## Bi diffusion along the Rh(111)/O-terminated α-quartz SiO₂(0001) coincidence interface, coincidence-site match of 13:4 surface cells, θ = 13.9°, SiO₂ strain -1.5%, -1.5%
DFT (PBEsol) results
remark: the same calculation in r2SCAN missed its lab check; an idealized interface
E(substitutional Bi) − E(most stable Bi state there): 0.01 eV
ΔE(Bi_Rh–V_Rh) vs. the lowest-energy Bi configuration there: 0.00 eV